DFT results

We ran r²SCAN, with faces that a learned potential relaxed and DFT didn't on CaGe2Pd2 [#139] and found that its formation energy of a 5 nm nanoparticle from MLIP-relaxed slabs (no DFT relaxation) is -0.554 eV/atom.